| compound | method | remark | thermochemical threshold energy at 0 K [eV] |
|---|---|---|---|
| gas-phase dissociative ionization e⁻ + TaEtCl → TaEt⁺ (rearranged) + Cl + 2 e⁻ | B2GP-PLYP-D3(BJ)//ωB97X-D3(BJ) | not checked against measurements; a ground state's spin is unsure | 11.81 |
| Br-loss channel forming CCl⁻ in DEA to gaseous CClBr | ωB97M-V//ωB97X-D3(BJ) | not checked against measurements | 1.40 |
| electron-impact dissociative attachment of InH2Cl gas forming InH2 and Cl⁻ | PBE0-D3(BJ)//ωB97X-D3(BJ) | not checked against measurements | 0.63 |
| electron-impact dissociative attachment of MoSF4 gas forming MoSF3 and F⁻ | ωB97M-V//ωB97X-D3(BJ) | not checked against measurements | 0.96 |
| gas-phase dissociative ionization e⁻ + CuCp(C2H4) → CuCp⁺ + C2H4 + 2 e⁻ | ωB97M-V//ωB97X-D3(BJ) | not checked against measurements | 9.14 |
| dissociative electron ionisation of an isolated CrOF molecule giving neutral CrF, O⁺ and 2 outgoing electrons | CCSD(T)//ωB97X-D3(BJ) | not checked against measurements; a large triples correction | 18.88 |
| gas-phase dissociative ionization e⁻ + TaCl4(OEt) → TaCl4 + OEt⁺ (rearranged) + 2 e⁻ | B2GP-PLYP-D3(BJ)//ωB97X-D3(BJ) | not checked against measurements | 10.58 |
| gas-phase dissociative electron attachment e⁻ + Zr(OMe) → Zr + OCH3⁻ | CCSD(T)//ωB97X-D3(BJ) | not checked against measurements; an atom's spin-orbit lowering may be too small | 3.40 |